formula	symmetry	system	theory	remark	result
amorphous oxide with a metal composition of In:Ga:Zn = 1:4:1	-	O atom (bonded to 1 In and 2 Ga at 1.90 to 2.14 Å), defect-free, quenched sample 2	r²SCAN	such values missed their lab check; a learned potential made the glass	quadrupole coupling C_Q of ¹⁷O 3.48 MHz; field-gradient asymmetry η 0.60
bare Mo(110)	-	bis(acetylacetonato)dioxomolybdenum adsorbed on a full inhibitor layer of bis(dimethylamino)dimethylsilane (bound by SiMe2(NMe2)2 → SiC6H17N2* + ½ H2; 2.0 per nm²), 1.54 nm² cell	optB88-vdW//r2SCAN+rVV10	not checked against measurements; it binds more strongly between the inhibitors; the adsorbed precursor is ionized, so this holds only at about one per cell	molecular adsorption energy (negative if bound) -1.37 eV
sinoite (disilicon dinitride oxide)	-	B(Si) center, charge +1, spin 1, about C1 symmetry	DD-PBE0 on HSE06 geometries	-	net spin on all the B atoms -0.02 electrons; net spin on all the N atoms 1.88 electrons; net spin on all the O atoms 0.15 electrons; net spin on all the Si atoms -0.01 electrons
the aqueous cleavage of the Si-O bond of Si(OH)F2-OSiH3 (a cluster model of SiO2) by HF with acetic acid	-	3 further explicit waters, etchant at 1 mol/L, its parts already together, associative path	ωB97M-V/SMD//B3LYP-D4	this method missed its lab check	gas-phase electronic part of the Gibbs energy barrier at 25 °C 15.8 kJ/mol; continuum solvation part of the Gibbs energy barrier at 25 °C -43.3 kJ/mol; zero-point part of the Gibbs energy barrier at 25 °C 6.8 kJ/mol; thermal enthalpy part of the Gibbs energy barrier at 25 °C -2.3 kJ/mol; entropic (-TΔS) part of the Gibbs energy barrier at 25 °C 60.4 kJ/mol
Si-Sn bond oxidation in an aqueous medium with HO₂⁻ as the oxidant (SiGeSn represented by a SiH₂(OH)-SnH₃ cluster)	-	3 further explicit waters, etchant at 1 mol/L, multistep oxidation	DLPNO-CCSD(T)/CBS//B3LYP-D4 plus ωB97M-V/SMD solvation	this method missed its lab check; the change with temperature is unreliable	log10 of the Eyring rate per bond in s⁻¹ (80 °C, 1 mol/L of etchant) 7.3
amorphous oxide with a metal composition of In:Ga:Zn = 1:1:2	-	Ga atom (bonded to 4 O; 3.11 Å from the defect) at interstitial H (charge -1; as H on metal; nearest metals Ga at 1.6 Å, Zn at 2.1 Å, Ga at 2.6 Å, Zn at 2.7 Å and Ga at 3.1 Å)	r²SCAN	not checked against measurements; a learned potential made the glass; usually not the lowest form at this charge; without the cell's charged background, about 0.2 eV higher per unit of positive charge; with the core hole its sign may differ	initial-state Ga 1s binding-energy shift (relative to its element's mean in the defect-free film) -0.20 eV; initial-state Ga 1s binding-energy shift (relative to the same atom without the defect) -0.20 eV
the gas-phase ion-pair formation e⁻ + CHFBr2 → CFBr2⁺ + H⁻ + e⁻	-	-	r2SCAN-D4//ωB97X-D3(BJ)	not checked against measurements	thermochemical threshold energy at 0 K 11.21 eV
pristine Ru(0001)	-	reaction AlMe2(OiPr) → AlMe(OiPr)* + Me* (AlMe2(OiPr) = isopropoxodimethylaluminium) at a full inhibitor layer of butanethiol (bound by BuSH → C4H9S* + ½ H2; 5.7 per nm²), 1.57 nm² cell, gas at 10 Pa	transition-state theory on rev-vdW-DF2//r2SCAN+rVV10	not checked against measurements; an unconfirmed saddle; the inhibitors move aside, over an unknown barrier; the product can fall back, so it assumes a further step that takes 1 s; with estimated vibrations	log10 of the net rate per site in s⁻¹, ignoring competing reactions (150 °C) -35.7; log10 of the net rate per site in s⁻¹, ignoring competing reactions (250 °C) -31.9; log10 of the net rate per site in s⁻¹, ignoring competing reactions (350 °C) -29.2
a-HfO₂ (6.7 OH/nm²)	-	reaction [C6H13S]* + Hf(NMe2)4 → NMe2* + [C6H13S]Hf(NMe2)3 (Hf(NMe2)4 = tetrakis(dimethylamido)hafnium) at a full inhibitor layer of hexanethiol (bound by HexSH + OH* → C6H13S* + H2O; 4.2 per nm²), less one molecule per cell,, 1.19 nm² cell	HSE06-D3(BJ)//r2SCAN+rVV10	not checked against measurements; in the adsorbed product the ligand only bridges to the surface; one patch of a glass that a learned potential made	reaction energy (from the separated reactants to the adsorbed products) 0.00 eV
α-cristobalite SiO2(101) with 4.9 F per nm², after replacing 3.7 O per nm² by 2 F each	-	reaction O(surface) + F2(g) → 2 F(surface) + 1/2 O2(g), 1.63 nm² cell	RPBE//r2SCAN+rVV10	not checked against measurements	mean reaction energy (from zero up to this coverage) -3.67 eV
Ta₃₆Si₂₄N₄₀ in amorphous form	-	melt-quenched	PBEsol	a learned potential made the glass	shortest distance from Si to the nearest Si 2.22 Å; shortest distance from Si to the nearest Ta 2.41 Å; shortest distance from Si to the nearest N 1.68 Å; shortest distance from Ta to the nearest Ta 2.70 Å; shortest distance from Ta to the nearest N 1.89 Å; shortest distance from N to the nearest N 2.40 Å
solid C12H28O4Si (SMILES CC(C)O[Si](OC(C)C)(OC(C)C)OC(C)C)	-	molecular crystal, space group I41/a, 2 formula units per primitive cell	rev-vdW-DF2	this method missed its lab check on differences between like compounds; melting and decomposition are ignored; this functional's sublimation energies depend on the pseudopotentials	log10 of the vapor pressure in Pa (0 °C) -0.8; log10 of the vapor pressure in Pa (25 °C) 0.9; log10 of the vapor pressure in Pa (50 °C) 2.3; log10 of the vapor pressure in Pa (100 °C) 4.5; sublimation temperature at a vapor pressure of 1 Torr 320 K
beta-Si3N4	P63/m	Fe on Si's site, charge -1, 5 unpaired electrons	r²SCAN	-	on-site force constant of Fe (softest direction) 20.6 eV/Å²; on-site force constant of Fe (intermediate direction) 23.1 eV/Å²; on-site force constant of Fe (stiffest direction) 27.4 eV/Å²
zinc-blende AlAs	F-43m	Si on As's site, charge -1, no free-carrier scattering	HSE06 (partly with r2SCAN force constants) + T-matrix and Boltzmann transport	the same calculation in r2SCAN missed its lab check on dopants that give free carriers; the defect's scattering is probably a little low	lattice thermal conductivity at 300 K (1e17 defects/cm³) 100 W/(m K); lattice thermal conductivity at 300 K (1e18 defects/cm³) 99.3 W/(m K); lattice thermal conductivity at 300 K (1e19 defects/cm³) 92.9 W/(m K); lattice thermal conductivity at 300 K (1e20 defects/cm³) 64.8 W/(m K); lattice thermal conductivity at 300 K (1e21 defects/cm³) 26.8 W/(m K)
dissociative electron attachment to gas-phase IrO(OH) yielding Ir(OH)⁻ + O	-	-	PBE0-D3(BJ)//ωB97X-D3(BJ)	not checked against measurements; a ground state's spin is unsure	thermochemical threshold energy at 0 K 4.43 eV
dissociative electron attachment to gas-phase P(O)H₂ yielding P(O)H⁻ + H	-	-	PBE0-D3(BJ)//ωB97X-D3(BJ)	not checked against measurements	thermochemical threshold energy at 0 K 1.00 eV
boundary diffusion of B in fcc Rh along the Σ11 (113)[11̄0] symmetric tilt boundary	-	-	r²SCAN	this method missed its lab check	migration barrier of the interstitial B (along [1-10]) 1.92 eV; migration barrier of the interstitial B (along [33-2]) 2.26 eV
bare amorphous InGaZnO4	-	C atom (bonded to 3 H and C; 0.5 Å above the adsorbate-free surface's top heavy atom; one of 3 alike) of intact adsorbed Si(OEt)4, coverage 0.86 per nm²	r2SCAN on r2SCAN+rVV10 geometries	one small patch, and a learned potential made the glass; at best metastable, as a reacted form is lower	Bader charge of C (ground state) 0.04 e; Bader charge of C (with the core hole, counting its charge) -1.11 e; adsorbate's gain of Bader electrons with the core hole (which overstates the charge transfer) 0.11; range of the initial-state C 1s shifts over the like atoms (highest less lowest) 0.22 eV
thiospinel CuIr₂S₄	Fd3̄m	r2SCAN structure	r2SCAN+SOC	-	product ρλ of resistivity and mean free path (constant mean free path) 26.9 ×10⁻¹⁶ Ω m²
bare TiN(100)	-	F atom (bonded to C) of intact adsorbed CF3COOH, coverage 0.86 per nm²	RPBE ΔSCF on r2SCAN+rVV10 geometries	not checked against measurements; at best metastable, as a reacted form is lower; the hole is probably overscreened in this small cell	core-level F 1s binding-energy shift (relative to F bonded to C in gaseous CF3COOH, after adding the adsorbate-free surface's work function) -2.36 eV
perovskite-structured NdInO₃	-	stress-free, space group Pnma, pseudocubic axes a ≤ b ≤ c, single domain at 0 K and fixed strain	PBEsol	-	static permittivity along a 26.2; static permittivity along b 20.4; static permittivity along c 20.4
solution-phase equilibrium C₄H₆O₆ + [Hf(OH)₂(H₂O)₆]²⁺ ⇌ [Hf(C₄H₄O₆)(H₂O)₆]²⁺ + 2 H₂O (solvent: water)	-	ligand, in any protonation state: L-tartrate	r2SCAN-D4/SMD//B3LYP-D4 with no outer waters	not checked against measurements, and ωB97M-V/SMD's mean absolute error on binding constants is 8.1 log units	log10 of the equilibrium constant at 25 °C 7.0
bromellite (beryllia)	-	N(O) center, in the growth that favours it most, with chemical potentials relative to the elements of -1.03 eV for N and -4.62 eV for O	r2SCAN with HSE06 band edges	an unsure finite-size correction; not checked against measurements	formation energy with Fermi level at valence band top (charge +5) 0.05 eV; formation energy with Fermi level at valence band top (charge +4) -0.12 eV; formation energy with Fermi level at valence band top (charge +3) -0.03 eV
CoCp(CO)2 adsorbed on Ir(111), with a quarter layer of O in fcc hollows (2×2)	-	coverage 0.98 per nm², reacted: split into CoC6H5O (on Ir) and CO (on Ir), 1 Co-C bond opened	r2SCAN+rVV10	not checked against measurements; other products may be lower	reactive adsorption energy from the gas (negative if exothermic) -3.46 eV
theta-Al2O3	C2/m	F on O's site next to a vacancy of Al, in its lowest form at each charge	r²SCAN	the supercell may bias an open shell's anisotropy; not checked against measurements	slope of the formation energy with tensile biaxial strain in the (001) plane (charge 0) 129 meV/%; slope of the formation energy with tensile strain under uniaxial stress along [100] (charge 0) -23 meV/%
gas-phase reaction Ti(OMe)4 + NH3 → Ti(NH2)(OMe)3 + MeOH	-	-	transition-state theory on CCSD(T)//PBE0-D3(BJ)	not checked against measurements; the saddle lies below the separated products; the barrier from the reactants' complex may be much higher	log10 of the rate per molecule in s⁻¹ under 100 Pa of the co-reactant (200 °C) -3.6; log10 of the rate per molecule in s⁻¹ under 100 Pa of the co-reactant (300 °C) -2.5; log10 of the rate per molecule in s⁻¹ under 100 Pa of the co-reactant (400 °C) -1.7
(0001)-oriented wurtzite-phase ZnO, surface-hydroxylated to 5.6 bridging OH groups/nm²	-	surface Zn atom (bonded to 3 O, and to O of the adsorbate; 1.3 Å below the adsorbate-free surface's top heavy atom) beside intact adsorbed MeOH, coverage 0.92 per nm²	HSE06 ΔSCF on r2SCAN+rVV10 geometries	the slab has an unscreened polarization field; the slab's own field lowers the top's lines by roughly 0.2 eV against the substrate's; a bond of the surface opens	core-level Zn 2p3/2 binding-energy shift (relative to the substrate's own line) 0.67 eV
pristine Cu(111)	-	reaction Cu(hfac)2 → Cu(hfac)* + hfac* (Cu(hfac)2 = bis(hexafluoroacetylacetonato)copper), 1.48 nm² cell	r2SCAN+rVV10	this method missed its lab check on barriers; a lower, reacted state exists; the adsorbed molecule has a nearly broken bond	activation barrier (from the adsorbed state) 0.06 eV
dissociation of adsorbed Co(cyclo[C(CHCH₃)CHCHCHCH]) into Co* and cyclo[C(CHCH₃)CHCHCHCH]* on Co(0001)	-	-	harmonic transition-state theory on RPBE//rev-vdW-DF2	-	log10 of the forward rate constant in s⁻¹ (200 °C) 8.7; log10 of the forward rate constant in s⁻¹ (300 °C) 9.3; log10 of the forward rate constant in s⁻¹ (400 °C) 9.8; log10 of the backward rate constant in s⁻¹ (300 °C, per site at unit coverages) 9.2
anatase titania	I4₁/amd	Fe(Ti) center, charge -1, spin 5/2, about D2d symmetry, nucleus: Fe with 6 O at 1.98 to 2.04 Å, part of the defect and with the most spin	r2SCAN on HSE06 geometries	-	net spin on the atom (in its Voronoi cell) 4.150 electrons
gas-phase reaction SiH3(dmae) → SiH3 + dmae	-	dmae: 2-dimethylaminoethoxo	a collision-limit estimate on ωB97M(2)//PBE0-D3(BJ)	not checked against measurements	log10 of an upper bound on the high-pressure rate constant in s⁻¹ (200 °C) -31.9; log10 of an upper bound on the high-pressure rate constant in s⁻¹ (300 °C) -22.9; log10 of an upper bound on the high-pressure rate constant in s⁻¹ (400 °C) -16.6
C	Fd-3m	interstitial F, charge +1, no free-carrier scattering, 1e20 defects/cm³	HSE06 (partly with r2SCAN force constants) + T-matrix and Boltzmann transport	the same calculation in r2SCAN missed its lab check on dopants that give free carriers; from a small supercell, whose images affect the defect strongly; rough, as an atom is too loosely held to be harmonic	lattice thermal conductivity at 200 K 2030 W/(m K); lattice thermal conductivity at 400 K 791 W/(m K); lattice thermal conductivity at 600 K 603 W/(m K)